Calculated properties

[GGA-PBEsol] Sc2Mn3Fe (P63/mmc): K_0 = 180 GPa